HSE06 gives Cu2Al2STe3 in C2 a calculated widest gap in the density of states around E_F of 2.058 eV and a calculated HOMO-LUMO energy gap ΔE_HL of 2.058 eV.